{"compound": "HfLiPd6", "space_group": "P4/mmm, tetragonal", "method": "DFT (r2SCAN)", "reflectance (450 nm) [%]": 60, "reflectance (550 nm) [%]": 56, "reflectance (633 nm) [%]": 49, "reflectance (650 nm) [%]": 48}
{"compound": "RhPd2AgIn4", "space_group": "R-3m", "method": "DFT (r2SCAN)", "reflectance (450 nm) [%]": 44, "reflectance (550 nm) [%]": 48, "reflectance (633 nm) [%]": 55, "reflectance (650 nm) [%]": 56}
{"compound": "PdRh3", "space_group": "P4/mmm, tetragonal", "method": "DFT (r2SCAN)", "reflectance (450 nm) [%]": 77, "reflectance (550 nm) [%]": 80, "reflectance (633 nm) [%]": 82, "reflectance (650 nm) [%]": 82}
{"compound": "CuAu6Ga", "space_group": "I4/mmm", "method": "DFT (r2SCAN)", "reflectance (450 nm) [%]": 50, "reflectance (550 nm) [%]": 61, "reflectance (633 nm) [%]": 84, "reflectance (650 nm) [%]": 86}
{"compound": "Ni4Au2Sn7", "space_group": "C2/m", "method": "DFT (r2SCAN)", "reflectance (450 nm) [%]": 58, "reflectance (550 nm) [%]": 60, "reflectance (633 nm) [%]": 60, "reflectance (650 nm) [%]": 60}
{"compound": "AlAuSr", "space_group": "P4/nmm, tetragonal", "method": "DFT (r2SCAN)", "reflectance (450 nm) [%]": 64, "reflectance (550 nm) [%]": 59, "reflectance (633 nm) [%]": 57, "reflectance (650 nm) [%]": 58}
{"compound": "MoNi2Pt2", "space_group": "C2/m, monoclinic", "method": "DFT (r2SCAN)", "reflectance (450 nm) [%]": 69, "reflectance (550 nm) [%]": 69, "reflectance (633 nm) [%]": 67, "reflectance (650 nm) [%]": 67}
{"compound": "GeLaSn2", "space_group": "P4/mmm, tetragonal", "method": "DFT (r2SCAN)", "reflectance (450 nm) [%]": 67, "reflectance (550 nm) [%]": 68, "reflectance (633 nm) [%]": 70, "reflectance (650 nm) [%]": 71}
{"compound": "Ge4MgPt3Sr2", "space_group": "P-4m2, tetragonal", "method": "DFT (r2SCAN)", "reflectance (450 nm) [%]": 41, "reflectance (550 nm) [%]": 53, "reflectance (633 nm) [%]": 60, "reflectance (650 nm) [%]": 61}
{"compound": "ZrRh4Zn2Sn", "space_group": "P4/mmm", "method": "DFT (r2SCAN)", "reflectance (450 nm) [%]": 52, "reflectance (550 nm) [%]": 54, "reflectance (633 nm) [%]": 51, "reflectance (650 nm) [%]": 50}
{"compound": "CaNSr", "space_group": "R3m, rhombohedral", "method": "r²SCAN+rVV10", "reflectance (450 nm) [%]": 24, "reflectance (550 nm) [%]": 21, "reflectance (633 nm) [%]": 21, "reflectance (650 nm) [%]": 20}
{"compound": "Ni6P5Sc2", "space_group": "I4/mmm, tetragonal", "method": "DFT (r2SCAN)", "reflectance (450 nm) [%]": 43, "reflectance (550 nm) [%]": 45, "reflectance (633 nm) [%]": 51, "reflectance (650 nm) [%]": 52}
{"compound": "Co2Fe", "space_group": "Cmcm, orthorhombic", "method": "DFT (r2SCAN)", "reflectance (450 nm) [%]": 52, "reflectance (550 nm) [%]": 51, "reflectance (633 nm) [%]": 53, "reflectance (650 nm) [%]": 53}
{"compound": "Nb2RhSi2", "space_group": "P4/mbm", "method": "DFT (r2SCAN)", "reflectance (450 nm) [%]": 50, "reflectance (550 nm) [%]": 53, "reflectance (633 nm) [%]": 56, "reflectance (650 nm) [%]": 56}
{"compound": "AsCuNU", "space_group": "P4/nmm, tetragonal", "method": "DFT (r2SCAN)", "reflectance (450 nm) [%]": 42, "reflectance (550 nm) [%]": 50, "reflectance (633 nm) [%]": 56, "reflectance (650 nm) [%]": 55}
{"compound": "AlRh5", "space_group": "Cmmm, orthorhombic", "method": "DFT (r2SCAN)", "reflectance (450 nm) [%]": 70, "reflectance (550 nm) [%]": 74, "reflectance (633 nm) [%]": 74, "reflectance (650 nm) [%]": 74}
{"compound": "Sn3IrS8", "space_group": "C2/m", "method": "r²SCAN+rVV10", "reflectance (450 nm) [%]": 37, "reflectance (550 nm) [%]": 31, "reflectance (633 nm) [%]": 25, "reflectance (650 nm) [%]": 25}
{"compound": "Ca2PtZn", "space_group": "P21/m", "method": "DFT (r2SCAN)", "reflectance (450 nm) [%]": 48, "reflectance (550 nm) [%]": 51, "reflectance (633 nm) [%]": 50, "reflectance (650 nm) [%]": 50}
{"compound": "AsNiTe", "space_group": "P21/c, monoclinic", "method": "DFT (r2SCAN)", "reflectance (450 nm) [%]": 57, "reflectance (550 nm) [%]": 56, "reflectance (633 nm) [%]": 55, "reflectance (650 nm) [%]": 55}
{"compound": "Cu2SrZn4", "space_group": "I4/mmm, tetragonal", "method": "DFT (r2SCAN)", "reflectance (450 nm) [%]": 53, "reflectance (550 nm) [%]": 53, "reflectance (633 nm) [%]": 56, "reflectance (650 nm) [%]": 57}
{"compound": "In4Ti2Zr", "space_group": "I4/mmm, tetragonal", "method": "DFT (r2SCAN)", "reflectance (450 nm) [%]": 40, "reflectance (550 nm) [%]": 48, "reflectance (633 nm) [%]": 49, "reflectance (650 nm) [%]": 48}
{"compound": "Mg3Zn2In", "space_group": "Cmmm", "method": "DFT (r2SCAN)", "reflectance (450 nm) [%]": 81, "reflectance (550 nm) [%]": 71, "reflectance (633 nm) [%]": 79, "reflectance (650 nm) [%]": 82}
{"compound": "AuOSc2Y", "space_group": "P4/mmm, tetragonal", "method": "DFT (r2SCAN)", "reflectance (450 nm) [%]": 46, "reflectance (550 nm) [%]": 52, "reflectance (633 nm) [%]": 49, "reflectance (650 nm) [%]": 48}
{"compound": "Sc2PdGa", "space_group": "Fm-3m", "method": "DFT (r2SCAN)", "reflectance (450 nm) [%]": 36, "reflectance (550 nm) [%]": 36, "reflectance (633 nm) [%]": 35, "reflectance (650 nm) [%]": 35}